orthorhombic Zn₂GaO₂N [Cmc2₁] by r²SCAN+rVV10 → shear modulus 59 GPa, Young's modulus 158 GPa
ZrCuSi2 [P4/nmm] by r²SCAN → shear modulus 93 GPa, Young's modulus 228 GPa
orthorhombic LaYO₃ (lanthanum yttriate) [Ibca] by r²SCAN → shear modulus 52 GPa, Young's modulus 139 GPa
cubic La₃Pb [Pm3̄m] by r²SCAN → shear modulus 23 GPa, Young's modulus 58 GPa
triclinic Mg₄TiN₄ [P1̄] by r²SCAN → shear modulus 76 GPa, Young's modulus 190 GPa
hexagonal KBaHg₆ [P6̄m2] by r²SCAN → shear modulus 6 GPa, Young's modulus 17 GPa
Zr5VC3 [C2/m] by r²SCAN → shear modulus 87 GPa, Young's modulus 222 GPa
tetragonal Zr₃Pd₄Bi₄ [I4̄2m] by r²SCAN → shear modulus 39 GPa, Young's modulus 103 GPa